r2SCAN+SOC predicts that monoclinic mercury indium tin iodide HgIn₂SnI₄ (space group C2/m, monoclinic) (remark: doubtful) has a hole mass (harmonic mean over directions) of 0.381 m_e.
DFT-r2SCAN gives HfSnGe2O8 (space group C2/m) a hole mass (harmonic mean over directions) of 1.542 m_e.
WC gives monoclinic barium palladium oxide BaPdO₃ (space group C2/m, monoclinic) (remark: doubtful) a hole mass (harmonic mean over directions) of 2.204 m_e.
AM05 predicts that CsAgO2 (space group C2/c) (remark: doubtful) has a hole mass (harmonic mean over directions) of 2.947 m_e.
LAK gives monoclinic Ge₂Nb₂O₇ (space group C2/m, monoclinic) a hole mass (harmonic mean over directions) of 1.199 m_e.
DFT-PBEsol gives monoclinic Mg₂Zn₃Se₃Te₂ (space group Cm, monoclinic) (remark: doubtful) a hole mass (harmonic mean over directions) of 0.299 m_e.
r2SCAN+rVV10 gives Ge2SeS (space group Cm) (remark: doubtful: the gap is so narrow that the bands may be inverted) a hole mass (harmonic mean over directions) of 0.655 m_e.
DFT-r2SCAN gives Cs2InBiIBr5 (space group P1) (remark: doubtful) a hole mass (harmonic mean over directions) of 0.152 m_e, a shear modulus (Hill average) of 5.48 GPa, a Young's modulus (Hill average) of 14.68 GPa, a Poisson's ratio (Hill average) of 0.341 and a longitudinal speed of sound in a polycrystal of 2.263 km/s.
DFT-r2SCAN predicts that tetragonal yttrium gallium aluminum nitride YGa₆AlN₈ (space group P4̄2m, tetragonal) has a hole mass (harmonic mean over directions) of 2.151 m_e.
optB88-vdW predicts that tetragonal ZnSiSb₂ (space group I4̄2d, tetragonal) (remark: doubtful: the gap is so narrow that the bands may be inverted) has a hole mass (harmonic mean over directions) of 0.044 m_e.
DFT-PBEsol predicts that Bi2ZrO5 (space group Cmc21) (remark: doubtful) has a hole mass (harmonic mean over directions) of 1.588 m_e.
TASK predicts that Na2CuPS4 (space group I-4) (remark: doubtful) has a hole mass (harmonic mean over directions) of 2.220 m_e.
TM predicts that KRhSe2 (space group R-3m) has a hole mass (harmonic mean over directions) of 1.273 m_e.
DFT-PBEsol gives tetragonal indium gallium aluminum antimonide InGaAl₂Sb₄ (space group P4̄2m, tetragonal) a hole mass (harmonic mean over directions) of 0.090 m_e, a shear modulus (Hill average) of 27.10 GPa, a Young's modulus (Hill average) of 69.02 GPa, an elastic constant C11 of 76.34 GPa and an elastic constant C12 of 38.49 GPa.
PBEsol+D3(BJ) gives monoclinic ZnPb₂Br₅Cl (space group Cm, monoclinic) a hole mass (harmonic mean over directions) of 1.030 m_e.
AM05 predicts that LiAgCl2 (space group P-4m2) has a hole mass (harmonic mean over directions) of 1.643 m_e, a shear modulus (Hill average) of 5.96 GPa, a Young's modulus (Hill average) of 16.65 GPa, an elastic constant C11 of 35.68 GPa and an elastic constant C12 of 19.73 GPa.